InSe monolayer on a polar single-layer α-In2Se3 substrate, 1×1/1×1 interface, polar sheet strained to commensurability, its P toward InSe, contact on its CN = 4 side by optB86b-vdW (remark: not checked against measurements) => interlayer binding energy 19.10 meV/Å^2, spacing of the atomic planes bounding the van der Waals gap 2.960 Å, electrostatic potential difference (top vacuum minus bottom vacuum) 1.171 V
5-layer stack of WS2 in AbA BcB AbA BcB CbC stacking, registry given bottom first, anions in caps by LDA (remark: not checked against measurements; the LDA lacks long-range dispersion) => interlayer binding energy per interface 12.24 meV/Å^2
parallel bilayer of boron phosphide on MoS2 sliding from AbA Bc to AbA Ca stacking, bottom-up stacking notation, uppercase anions, strained into a commensurate 1×1 cell by rev-vdW-DF2 (remark: not checked against measurements; sensitive to the choice of valence shells) => interlayer binding energy (in AbA Bc stacking) 22.88 meV/Å²
MoSe2 (4 layers, AbA CaC AbA BcB polytype), registry given bottom first, anions in caps by LDA (remark: not checked against measurements; the LDA lacks long-range dispersion) => interlayer binding energy per interface 12.89 meV/Å^2
a stack of α-In2Se3-type Ga2Se3 (fourfold side down), α-In2Se3-type Ga2Se3 (fourfold side up) and α-In2Se3-type Ga2Se3 (fourfold side up) (bottom to top) in AbBcA BaCcB CbAaC stacking, sites lettered from the bottom, anions in capitals by optB86b-vdW (remark: not checked against measurements; rough, as the gap is nearly or fully closed) => interlayer binding energy per interface 19.97 meV/Å^2, Δφ (electrostatic potential in vacuum, above minus below) 884.7 mV, out-of-plane dipole moment per unit area P_2D (positive upward) 7.833 pC/m
AbbA BccB CaaC polytype of 3-layer GaS, registry given bottom first, anions in caps by r2SCAN+rVV10 (remark: not checked against measurements) => interlayer binding energy per interface 15.46 meV/Å^2, Δφ (electrostatic potential in vacuum, above minus below) -20.2 mV, out-of-plane dipole moment per unit area P_2D (positive upward) -0.179 pC/m
antiparallel bilayer of CdI2-type PbCl2 on InSe sliding from AbbA BaC to AbbA CbA stacking, bottom-up stacking notation, uppercase anions, strained into a commensurate 1×1 cell by rev-vdW-DF2 (remark: not checked against measurements; sensitive to the choice of valence shells) => interlayer binding energy (in AbbA CbA stacking) 12.49 meV/Å², sliding barrier (out of AbbA CbA stacking) 18.50 meV per unit cell, sliding barrier per area (out of AbbA CbA stacking) 1.270 meV/Å², sliding barrier (out of AbbA BaC stacking) 17.66 meV per unit cell, peak interlayer shear stress (out of AbbA CbA stacking) 278 MPa
5-layer stack of WSe2 in AbA CaC BcB CbC BaB stacking, registry given bottom first, anions in caps by LDA (remark: not checked against measurements; the LDA lacks long-range dispersion) => interlayer binding energy per interface 12.68 meV/Å^2
bilayer MoS2 (0° twist, sliding from AbA BcB to AbA CaC), +2% in-plane biaxial strain, sites labeled bottom to top, uppercase for anions and lowercase for cations by rev-vdW-DF2 (remark: not checked against measurements; sensitive to the choice of valence shells) => interlayer binding energy 22.25 meV/Å^2, activation energy for interlayer sliding 17.55 meV per unit cell, area-normalized sliding barrier 1.947 meV/Å^2, peak interlayer shear stress τ_max 530 MPa
a parallel bilayer of InSe sliding from AbbA BccB to AbbA CaaC stacking, at -4% biaxial strain, sites lettered from the bottom, anions in capitals by optB86b-vdW (remark: not checked against measurements; sensitive to the choice of valence shells) => interlayer binding energy 19.14 meV/Å^2, activation energy for interlayer sliding 15.32 meV per unit cell, area-normalized sliding barrier 1.186 meV/Å^2, peak interlayer shear stress τ_max 267 MPa
WS2/CuInP2S6 heterostructure (monolayer on polar monolayer), 2×2 WS2 on the Cu side of a 1×1 polar layer strained to match, P toward WS2 by r2SCAN+rVV10 (remark: not checked against measurements) => interlayer binding energy 17.13 meV/Å^2, spacing of the atomic planes bounding the van der Waals gap 3.310 Å, electrostatic potential difference (top vacuum minus bottom vacuum) 0.491 V, transferred electron density Δn from the polar layer to WS2 1.06 ×10¹² cm⁻²
a parallel bilayer of SnSe2 on ZrSe2 sliding from AbC AbC to AbC BcA stacking, sites lettered from the bottom, anions in capitals, strained to a common lattice by LDA (remark: not checked against measurements; the LDA lacks long-range dispersion) => interlayer binding energy (in AbC AbC stacking) 14.05 meV/Å²
bilayer of WSSe (Se-W-S from the bottom) on WSSe (S-W-Se from the bottom) sliding from AbA BaB to AbA CbC stacking, registry given bottom first, anions in caps by LDA (remark: not checked against measurements; the LDA lacks long-range dispersion) => AbA BaB interlayer binding energy 13.51 meV/Å^2
5-layer stack of BN in Ab Bc Ca Ab Bc stacking, registry given bottom first, anions in caps by LDA (remark: not checked against measurements; the LDA lacks long-range dispersion) => interlayer binding energy per interface 10.27 meV/Å^2
an antiparallel bilayer of HfS2 sliding from AbC AcB to AbC BaC stacking, at -2% biaxial strain, sites lettered from the bottom, anions in capitals by optB86b-vdW (remark: not checked against measurements; sensitive to the choice of valence shells) => interlayer binding energy 21.61 meV/Å^2, activation energy for interlayer sliding 11.10 meV per unit cell, area-normalized sliding barrier 1.023 meV/Å^2, peak interlayer shear stress τ_max 251 MPa
antiparallel bilayer of MgCl2 on H-MoTe2 sliding from AbA BaC to AbA CbA stacking, bottom-up stacking notation, uppercase anions, strained into a commensurate 1×1 cell by LDA (remark: not checked against measurements; the LDA lacks long-range dispersion) => AbA BaC interlayer binding energy 7.88 meV/Å^2
bilayer of WSSe (S-W-Se from the bottom) on MoSe2 sliding from AbA BcB to AbA CaC stacking, bottom-up stacking notation, uppercase anions, strained into a commensurate 1×1 cell by LDA (remark: not checked against measurements; the LDA lacks long-range dispersion) => interlayer binding energy (in AbA BcB stacking) 13.25 meV/Å²
bilayer of H-MoSTe (S-Mo-Te from the bottom) on MoSe2 sliding from AbA BcB to AbA CaC stacking, bottom-up stacking notation, uppercase anions, strained into a commensurate 1×1 cell by rev-vdW-DF2 (remark: not checked against measurements; sensitive to the choice of valence shells) => interlayer binding energy (in AbA BcB stacking) 23.57 meV/Å², sliding barrier (out of AbA BcB stacking) 23.72 meV per unit cell, sliding barrier per area (out of AbA BcB stacking) 2.489 meV/Å², interlayer slip barrier from AbA CaC stacking 14.27 meV per unit cell, peak interlayer shear stress (out of AbA BcB stacking) 622 MPa
parallel HfSe2-on-ZrSe2 heterobilayer sliding from the AbC AbC to the AbC BcA configuration, bottom-up stacking notation, uppercase anions, strained into a commensurate 1×1 cell by LDA (remark: not checked against measurements; rough, as the gap is nearly or fully closed; the LDA lacks long-range dispersion) => interlayer binding energy (in AbC AbC stacking) 14.65 meV/Å²
antiparallel bilayer of HfSe2 on GaSe sliding from AbbA BaC to AbbA CbA stacking, bottom-up stacking notation, uppercase anions, strained into a commensurate 1×1 cell by optB86b-vdW (remark: not checked against measurements; sensitive to the choice of valence shells) => interlayer binding energy (in AbbA CbA stacking) 20.76 meV/Å², sliding barrier (out of AbbA CbA stacking) 24.59 meV per unit cell, sliding barrier per area (out of AbbA CbA stacking) 2.017 meV/Å², sliding barrier (out of AbbA BaC stacking) 7.09 meV per unit cell, peak interlayer shear stress (out of AbbA CbA stacking) 411 MPa
monolayer H-MoTe2 on a polar monolayer of α-In2Se3-type Ga2S3, 1×1 on 1×1 cells, the polar layer strained to fit, the polar layer's dipole towards H-MoTe2, which lies on its fourfold side by optB86b-vdW (remark: not checked against measurements) => interlayer binding energy 22.19 meV/Å^2, spacing of the atomic planes bounding the van der Waals gap 3.300 Å, electrostatic potential difference (top vacuum minus bottom vacuum) 1.470 V
stack of α-In2Se3-type In2S3 (fourfold side up), α-In2Se3-type In2S3 (fourfold side up) and α-In2Se3-type In2S3 (fourfold side down) (bottom to top) in AcBbA BaCcB CaAbC stacking, registry given bottom first, anions in caps by rev-vdW-DF2 (remark: not checked against measurements; rough, as the gap is nearly or fully closed) => interlayer binding energy per interface 16.03 meV/Å^2, Δφ (electrostatic potential in vacuum, above minus below) 1013.9 mV, out-of-plane dipole moment per unit area P_2D (positive upward) 8.977 pC/m
a stack of MoSe2, MoSe2 and WSe2 (bottom to top) in AbA BaB CbC stacking, sites lettered from the bottom, anions in capitals, strained to a common lattice by LDA (remark: not checked against measurements; the LDA lacks long-range dispersion) => interlayer binding energy per interface 13.27 meV/Å^2
a bilayer of WSSe (S-W-Se from the bottom) on WSe2 sliding from AbA BcB to AbA CaC stacking, sites lettered from the bottom, anions in capitals, strained to a common lattice by r2SCAN+rVV10 (remark: not checked against measurements) => interlayer binding energy (in AbA BcB stacking) 21.82 meV/Å², sliding barrier (out of AbA BcB stacking) 17.76 meV per unit cell, sliding barrier per area (out of AbA BcB stacking) 1.920 meV/Å², interlayer slip barrier from AbA CaC stacking 12.12 meV per unit cell, peak interlayer shear stress (out of AbA BcB stacking) 493 MPa
3-layer stack of WSi2N4 in AbBcBbA BcCaCcB CaAbAaC stacking, registry given bottom first, anions in caps by r2SCAN+rVV10 (remark: not checked against measurements) => interlayer binding energy per interface 27.52 meV/Å^2, Δφ (electrostatic potential in vacuum, above minus below) 267.8 mV, out-of-plane dipole moment per unit area P_2D (positive upward) 2.371 pC/m